HSE06 gives the (10-13) surface of TiBr2 (space group P-3m1) (ending in Br over Br, Ti and Br, from the bulk band edges) an IP of 5.8 eV.
HSE06 gives the (10-11) face of BaCa2Te3 (space group P-3m1) (top layer a half layer of Te, then Ca, Te and Ba, from the bulk band edges) an IP of 5.1 eV.
HSE06 predicts that the (013) face of CaFeOSe (space group Pnma) (top layer O, then Fe, from the bulk band edges) has an IP of 5.2 eV.
HSE06 predicts that the (001) face of Ba5Bi3O (space group I4/mcm) (top layer 1.5 Ba (out of 2 Ba), then BiO, from the bulk band edges) has an IP of 2.6 eV.
r2SCAN predicts that the (110) face of ordered CuAlSe0.5S1.5 (space group C2) (top layer S, then Al, from the bulk band edges) has an IP of 5.5 eV.
r²SCAN+U gives the (100) surface of CsTiF4 (space group P4/nmm) (ending in F over TiF, from the bulk band edges) an IP of 5.2 eV.
r2SCAN gives the (001) face of ZnAl2Se2S2 (space group C2) (top layer a half layer of AlSe2, then ZnAlS2, from the bulk band edges) an IP of 7.0 eV.
HSE06 predicts that the (110) surface of Ca3CuIrO6 (space group C2/c) (ending in CaO over O, from the bulk band edges) has an IP of 4.6 eV.
HSE06 predicts that the (10-1) face of Ba2Mg2P3 (space group C2/m) (top layer Mg, then BaP, from the bulk band edges) has an IP of 3.1 eV.
r2SCAN gives the (010) face of ordered Mg0.125Zn0.875O (space group Cm) (top layer Zn4O4, then MgZn3O4, from the bulk band edges) an IP of 6.3 eV.
r2SCAN predicts that the (110) face of AgB2S4O16 (space group P-1) (top layer O, then a half layer of O, S (out of SO), O (out of SO), a half layer of O, O, B, S, O and O, from the bulk band edges) has an IP of 9.2 eV.
HSE06 predicts that the (01-1) surface of La8Cu3O16 (space group P1) (ending in La over O and O, from the bulk band edges) has an IP of 4.4 eV.